crystal, symmetry, theory, largest long-lived d-shell local moment in the paramagnetic state [μB], largest instantaneous d-shell moment m_inst [μB], effective mass enhancement
TiNbC, R3m, PBEsol+DMFT, 0.107, 1.705, 1.114